crystal	space group	system	theory	calculated E_g (direct) [eV]
Cr3GaTiSe8	R3m	spins 120° order	PBEsol	0.342